At the r2SCAN meta-GGA level, ordered Cs0.5Rb2.5AuGe4 in Pmm2 (remark: doubtful: it includes the strain energy of another functional's geometry) shows an energy relative to the composition-weighted average of Rb3AuGe4 and Cs3AuGe4 in their Pmmn forms of -0.454 meV/atom.